Formula	Symmetry	Method	Ratio of the highest to the lowest resistivity by direction	Phonon-limited resistivity at 300 K along the best direction [μΩ cm]	Resistivity at 300 K of a square wire 8 nm wide [μΩ cm]	Drude lifetime of the electrons at 300 K [fs]	Plasma energy in PBEsol [eV]	Phonon-limited resistivity at 77 K by Ziman's formula [μΩ cm]
Hf2CS MAX phase	P63/mmc	DFT-PBEsol	1.74	10.43	35.1	33.4	3.47	1.37